Simulation summary

| compound | space group | system | functional | remark | hydrostatic strain-induced shift in formation energy for charge state q = +1 at ΔV/V = -1.5%, with E_F at the valence band maximum [meV] | hydrostatic strain-induced shift in formation energy for charge state q = +1 at ΔV/V = +1.5%, with E_F at the valence band maximum [meV] | formation energy at -2% (001) biaxial strain relative to the unstrained crystal, charge state +1, Fermi level at the valence band maximum [meV] | formation energy at +2% (001) biaxial strain relative to the unstrained crystal, charge state +1, Fermi level at the valence band maximum [meV] | ΔE_f (q = +1, E_F = E_VBM) at -1% strain under uniaxial stress along [100] [meV] | ΔE_f (q = +1, E_F = E_VBM) at +1% strain under uniaxial stress along [100] [meV] |
|---|---|---|---|---|---|---|---|---|---|---|
| monoclinic HfO2 | P2_1/c | pair made of C incorporated on the O sublattice and H in an interstitial position (C_O–H_i), lowest-energy configuration for each charge state | HSE06 | not checked against measurements | 43 | -47 | 184 | -227 | 5 | -4 |